First-principles data

When C19H17ClO (space group P21) is calculated with r²SCAN+rVV10, the density-of-states mass of conduction electrons is 14 m0, the conduction band effective density of states N_c at room temperature is 1.3e+21 per cm³, the splitting between the lowest and second-lowest conduction bands is 0.00 eV, the m_h* is 29 m0, the m_dh* is 11 m0 and the N_v at room temperature is 8.9e+20 per cm³.
We ran r²SCAN+rVV10 on Br6 Ca1 Rb1 Sc1 (space group P-31c, trigonal) and found that its density-of-states mass of conduction electrons is 26 m0, its conduction band effective density of states N_c at room temperature is 3.4e+21 per cm³, its splitting between the lowest and second-lowest conduction bands is 0.00 eV, its m_h* is 6.5 m0, its m_dh* is 12 m0 and its N_v at room temperature is 9.9e+20 per cm³.
We ran DFT (r2SCAN) on B6 Gd1 H24 K3 (space group P2_1/c, monoclinic) and found that its density-of-states mass of conduction electrons is 39 m0, its conduction band effective density of states N_c at room temperature is 6.1e+21 per cm³, its energy offset of the next same-spin conduction band is 0.00 eV, its E_CBM(opposite spin) − E_CBM is 1.05 eV, its m_h* is 4.6 m0 and its m_dh* is 2.9 m0.
We ran DFT (r2SCAN) on Ca1 Ga1 In1 O4 (space group Cmcm, orthorhombic) and found that its density-of-states mass of conduction electrons is 0.31 m0, its conduction band effective density of states N_c at room temperature is 4.3e+18 per cm³, its splitting between the lowest and second-lowest conduction bands is 2.75 eV, its m_h* is 2.5 m0, its m_dh* is 5.6 m0 and its N_v at room temperature is 3.3e+20 per cm³.
When Br8 Mn1 Pb3 (space group C222, orthorhombic) is calculated with r²SCAN+U+rVV10, the density-of-states mass of conduction electrons is 0.49 m0, the conduction band effective density of states N_c at room temperature is 8.7e+18 per cm³, the energy offset of the next same-spin conduction band is 0.12 eV, the E_CBM(opposite spin) − E_CBM is 0.00 eV, the m_h* is 0.41 m0 and the m_dh* is 0.52 m0.
When Sc2PoS2 (space group Immm) is calculated with r²SCAN+rVV10, the density-of-states mass of conduction electrons is 1.0 m0, the conduction band effective density of states N_c at room temperature is 2.7e+19 per cm³, the splitting between the lowest and second-lowest conduction bands is 0.46 eV, the m_h* is 0.26 m0, the m_dh* is 0.35 m0 and the N_v at room temperature is 5.3e+18 per cm³.
We ran r²SCAN+U on Ag1 Cr1 F8 Li2 (space group Cmmm, orthorhombic) and found that its density-of-states mass of conduction electrons is 17 m0, its conduction band effective density of states N_c at room temperature is 1.8e+21 per cm³, its energy offset of the next same-spin conduction band is 0.60 eV, its m_h* is 2.4 m0, its m_dh* is 5.6 m0 and its N_v at room temperature is 3.3e+20 per cm³.
When As1 P1 Sn1 Sr2 (space group P2_1/m, monoclinic) is calculated with r²SCAN+rVV10, the density-of-states mass of conduction electrons is 0.46 m0, the conduction band effective density of states N_c at room temperature is 7.9e+18 per cm³, the splitting between the lowest and second-lowest conduction bands is 0.47 eV, the m_h* is 1.0 m0, the m_dh* is 1.4 m0 and the N_v at room temperature is 3.9e+19 per cm³.
We ran DFT (r2SCAN) on HgZn2NpO6 (space group P-1) and found that its density-of-states mass of conduction electrons is 4.8 m0, its conduction band effective density of states N_c at room temperature is 2.6e+20 per cm³, its energy offset of the next same-spin conduction band is 0.08 eV, its m_dh* is 38 m0, its N_v at room temperature is 5.8e+21 per cm³ and its energy separation to the next valence band of the same spin is 0.44 eV.
We ran r²SCAN+rVV10 on Ag1 Hg2 I1 (space group R3m, rhombohedral) and found that its density-of-states mass of conduction electrons is 2.4 m0, its conduction band effective density of states N_c at room temperature is 9.2e+19 per cm³, its splitting between the lowest and second-lowest conduction bands is 0.93 eV, its m_h* is 0.20 m0, its m_dh* is 0.22 m0 and its N_v at room temperature is 2.6e+18 per cm³.
When Pa1 Rb2 S6 Sc2 (space group C2/m, monoclinic) is calculated with r²SCAN+rVV10, the density-of-states mass of conduction electrons is 1.8 m0, the conduction band effective density of states N_c at room temperature is 5.8e+19 per cm³, the energy offset of the next same-spin conduction band is 0.12 eV, the E_CBM(opposite spin) − E_CBM is 0.09 eV, the m_h* is 30 m0 and the m_dh* is 9.0 m0.
We ran r²SCAN+rVV10 on As1 Cs1 Li1 (space group C2/m, monoclinic) and found that its density-of-states mass of conduction electrons is 0.59 m0, its conduction band effective density of states N_c at room temperature is 1.1e+19 per cm³, its splitting between the lowest and second-lowest conduction bands is 0.59 eV, its m_h* is 1.0 m0, its m_dh* is 4.0 m0 and its N_v at room temperature is 2e+20 per cm³.
We ran DFT (r2SCAN) on Ag2SeS3 (space group Cc) and found that its density-of-states mass of conduction electrons is 0.86 m0, its conduction band effective density of states N_c at room temperature is 2e+19 per cm³, its splitting between the lowest and second-lowest conduction bands is 0.18 eV, its m_h* is 1.7 m0, its m_dh* is 1.7 m0 and its N_v at room temperature is 5.5e+19 per cm³.
We ran DFT (r2SCAN) on H2 K1 Na1 O2 (space group I4/mcm, tetragonal) and found that its density-of-states mass of conduction electrons is 0.47 m0, its conduction band effective density of states N_c at room temperature is 8.1e+18 per cm³, its splitting between the lowest and second-lowest conduction bands is 3.19 eV, its m_h* is 3.7 m0, its m_dh* is 5.5 m0 and its N_v at room temperature is 3.2e+20 per cm³.
We ran r²SCAN+rVV10 on Cd1 Cs2 Te2 (space group Ibam, orthorhombic) and found that its density-of-states mass of conduction electrons is 0.27 m0, its conduction band effective density of states N_c at room temperature is 3.5e+18 per cm³, its splitting between the lowest and second-lowest conduction bands is 0.46 eV, its m_h* is 2.0 m0, its m_dh* is 5.3 m0 and its N_v at room temperature is 3e+20 per cm³.
When Li2CrV(P2O7)2 (space group P1) is calculated with r²SCAN+U, the density-of-states mass of conduction electrons is 14 m0, the conduction band effective density of states N_c at room temperature is 1.3e+21 per cm³, the energy offset of the next same-spin conduction band is 0.87 eV, the E_CBM(opposite spin) − E_CBM is 1.28 eV, the m_h* is 14 m0 and the m_dh* is 9.8 m0.
We ran r²SCAN+rVV10 on Ba2 F1 H1 Te1 (space group I-4m2, tetragonal) and found that its density-of-states mass of conduction electrons is 0.69 m0, its conduction band effective density of states N_c at room temperature is 1.4e+19 per cm³, its splitting between the lowest and second-lowest conduction bands is 1.18 eV, its m_h* is 1.1 m0, its m_dh* is 13 m0 and its N_v at room temperature is 1.2e+21 per cm³.
When LuF3 (space group Pm-3m) is calculated with DFT (r2SCAN), the density-of-states mass of conduction electrons is 0.63 m0, the conduction band effective density of states N_c at room temperature is 1.2e+19 per cm³, the splitting between the lowest and second-lowest conduction bands is 1.47 eV, the m_h* is 3.3 m0, the m_dh* is 12 m0 and the N_v at room temperature is 1.1e+21 per cm³.
We ran r²SCAN+U on Co2 O4 Sr1 (space group Pmmn, orthorhombic) and found that its density-of-states mass of conduction electrons is 1.6 m0, its conduction band effective density of states N_c at room temperature is 5e+19 per cm³, its splitting between the lowest and second-lowest conduction bands is 0.00 eV, its m_h* is 3.4 m0, its m_dh* is 9.2 m0 and its N_v at room temperature is 7e+20 per cm³.
When Au3 Ce3 Sb4 (space group I-43d, cubic) is calculated with r²SCAN+rVV10, the density-of-states mass of conduction electrons is 0.35 m0, the conduction band effective density of states N_c at room temperature is 5.1e+18 per cm³, the energy offset of the next same-spin conduction band is 0.00 eV, the E_CBM(opposite spin) − E_CBM is 0.06 eV, the m_h* is 9.7 m0 and the m_dh* is 7.3 m0.
We ran r²SCAN+U on Fe1 O24 P6 Sn3 (space group R3, rhombohedral) and found that its density-of-states mass of conduction electrons is 2.5 m0, its conduction band effective density of states N_c at room temperature is 1e+20 per cm³, its energy offset of the next same-spin conduction band is 0.05 eV, its E_CBM(opposite spin) − E_CBM is 4.64 eV, its m_h* is 28 m0 and its m_dh* is 15 m0.
We ran DFT (r2SCAN) on Ba2ThRuO6 (space group C2/m) and found that its density-of-states mass of conduction electrons is 9.6 m0, its conduction band effective density of states N_c at room temperature is 7.5e+20 per cm³, its energy offset of the next same-spin conduction band is 0.00 eV, its m_h* is 2.5 m0, its m_dh* is 3.2 m0 and its N_v at room temperature is 1.4e+20 per cm³.
When RhBO3 (space group R-3c) is calculated with DFT (r2SCAN), the density-of-states mass of conduction electrons is 4.3 m0, the conduction band effective density of states N_c at room temperature is 2.2e+20 per cm³, the splitting between the lowest and second-lowest conduction bands is 0.61 eV, the m_h* is 3.2 m0, the m_dh* is 11 m0 and the N_v at room temperature is 9.6e+20 per cm³.
We ran r²SCAN+U on Cl2 F1 Fe1 K1 (space group P4/mmm, tetragonal) and found that its density-of-states mass of conduction electrons is 1.1 m0, its conduction band effective density of states N_c at room temperature is 2.7e+19 per cm³, its energy offset of the next same-spin conduction band is 0.34 eV, its m_h* is 6.8 m0, its m_dh* is 12 m0 and its N_v at room temperature is 1e+21 per cm³.